Ba2YSnO6 [Fm-3m, No. 225] by DFT-PBEsol => density of states within about 0.4 eV of the Fermi energy 0.774 states/eV per atom
PbGe3Se6 [Pm] by rev-vdW-DF2 => density of states within about 0.4 eV of the Fermi energy 0.444 states/eV per atom
LaIr3Rh2 [Cmmm, No. 65] by DFT-PBEsol => density of states within about 0.4 eV of the Fermi energy 1.229 states/eV per atom
Zr3AlC2 MAX phase, Ca dopant on a Zr site (6-fold site), on 1 of 18 sublattice sites by DFT (LDA) => density of states within about 0.4 eV of the Fermi energy 0.346 states/eV per atom
Fe3Pd2 [P4/mmm] by hybrid DFT (HSE06) => density of states within about 0.4 eV of the Fermi energy 0.406 states/eV per atom, spin polarization near the Fermi level -52.48 %, largest single-site spin moment (m_max) 3.503 μB
Mg7Y3Ru [P63/mmc, No. 194], Ir dopant on a Ru site, on 1 of 4 sublattice sites by hybrid DFT (HSE06) => density of states within about 0.4 eV of the Fermi energy 0.526 states/eV per atom
Ba4InO [I41/a, No. 88] by DFT-PBEsol => density of states within about 0.4 eV of the Fermi energy 1.041 states/eV per atom, single-crystal elastic constant C11 26.33 GPa, single-crystal elastic constant C12 14.80 GPa, single-crystal elastic constant C13 12.30 GPa, single-crystal elastic constant C33 25.57 GPa, single-crystal elastic constant C44 3.93 GPa
V3Al [Fm-3m] by SCAN+rVV10 (remark: doubtful: the average over energy may be far from the value at the Fermi level itself, and can even change the other way) => density of states within about 0.4 eV of the Fermi energy 1.018 states/eV per atom
Zr5Se7O [R3m] by BLYP => density of states within about 0.4 eV of the Fermi energy 0.348 states/eV per atom
Co3AuN [Pm-3m], neutral Co vacancy, 35-atom cell by DFT (r2SCAN) => density of states within about 0.4 eV of the Fermi energy 0.569 states/eV per atom, spin polarization near the Fermi level -66.19 %, net μ_spin per cell 33.98 μB, largest single-site spin moment (m_max) 1.705 μB
PbMn2O6 [P-31m, No. 162], vanadium dopant on a Mn site, on 1 of 6 sublattice sites by DFT (r2SCAN) (remark: not the ground state) => density of states within about 0.4 eV of the Fermi energy 0.137 states/eV per atom, spin polarization near the Fermi level -29.66 %, net μ_spin per cell 14.41 μB, largest single-site spin moment (m_max) 2.742 μB
La2PdSi3 [Fmmm, No. 69] by DFT-PBEsol => density of states within about 0.4 eV of the Fermi energy 0.463 states/eV per atom
Hf3ZrN4 [P-6m2, No. 187], neutral Zr vacancy, calculated in a cell of 32 atoms by DFT-PBEsol => density of states within about 0.4 eV of the Fermi energy 0.251 states/eV per atom
RuCo6Cu5 [Pm, No. 6] by BEEF-vdW => density of states within about 0.4 eV of the Fermi energy 0.981 states/eV per atom, spin polarization near the Fermi level -53.91 %, largest single-site spin moment (m_max) 1.711 μB
Pd5SnGe [P4/mmm], neutral Pd-on-Sn antisite, 28-atom cell by r2SCAN+rVV10 => density of states within about 0.4 eV of the Fermi energy 0.373 states/eV per atom
Ca2Pt3ZnSi4 [C222] by r2SCAN+D3(BJ)-ATM => density of states within about 0.4 eV of the Fermi energy 0.363 states/eV per atom